Simulation summary

We ran LAK on r²SCAN geometries on the metal atom (of those within 4 Å) whose 1s level changes most at an O vacancy (charge +2) in amorphous In-Ga-Zn oxide (In:Ga:Zn = 2:1:2) (remark: such values missed their lab check; a learned potential made the glass; some sites include a lasting rearrangement of the glass) and found that its size of the quadrupole coupling C_Q of ⁶⁷Zn (mean over 12 sites where that is Zn) is 29.6 MHz, its size of the quadrupole coupling C_Q of ⁶⁷Zn (lowest of 12 sites where that is Zn) is 17.9 MHz, its size of the quadrupole coupling C_Q of ⁶⁷Zn (highest of 12 sites where that is Zn) is 52.8 MHz, its scatter (1σ) of the size of the quadrupole coupling C_Q of ⁶⁷Zn (over 12 sites where that is Zn) is 13.6 MHz, its size of the quadrupole coupling C_Q of ⁶⁷Zn (mean over the 3 sites where it's bonded to 3 O) is 51.4 MHz and its size of the quadrupole coupling C_Q of ⁶⁷Zn (mean over the 9 sites where it's bonded to 4 O) is 22.4 MHz.
We ran r²SCAN on the metal atom (of those within 4 Å) whose 1s level changes most at an O vacancy (charge +2) in non-crystalline InGaZnO4 (remark: such values missed their lab check; a learned potential made the glass; some sites include a lasting rearrangement of the glass) and found that its size of the quadrupole coupling C_Q of ⁶⁷Zn (mean over 36 sites where that is Zn) is 35.9 MHz, its size of the quadrupole coupling C_Q of ⁶⁷Zn (lowest of 36 sites where that is Zn) is 11.1 MHz, its size of the quadrupole coupling C_Q of ⁶⁷Zn (highest of 36 sites where that is Zn) is 58.4 MHz, its scatter (1σ) of the size of the quadrupole coupling C_Q of ⁶⁷Zn (over 36 sites where that is Zn) is 14.2 MHz, its size of the quadrupole coupling C_Q of ⁶⁷Zn (mean over the 13 sites where it's bonded to 3 O) is 50.5 MHz and its size of the quadrupole coupling C_Q of ⁶⁷Zn (mean over the 23 sites where it's bonded to 4 O) is 27.7 MHz.